First-principles data

With r²SCAN on HSE06 geometries, we obtain for a defect pair of nitrogen replacing oxygen and nitrogen replacing oxygen in bixbyite In2O3 [#206] (charge +3, spin 1/2, about C1 symmetry, nucleus: In with 5 O at 2.09 to 2.20 Å and 1 N at 2.45 Å, 3.25 Å from the atom with the most spin) a NQCC of ¹¹⁵In of 161 MHz and a ∫(ρ↑ − ρ↓) dV over the atom's Voronoi cell of 0.026 electrons.
With DD-PBE0 on HSE06 geometries, we obtain for a defect pair of tungsten replacing indium and the indium vacancy in InGaZnO4 [#10] (Ga and Zn ordered in rows, charge +1, spin 1/2, on the In site with 6 O at a mean 2.19 Å and the In site with 6 O at a mean 2.19 Å, about C1 symmetry, nucleus: In with 6 O at 2.14 to 2.22 Å, 5.06 Å from the atom with the most spin) (remark: the sign means little, as η is near 1) a NQCC of ¹¹⁵In of 156 MHz.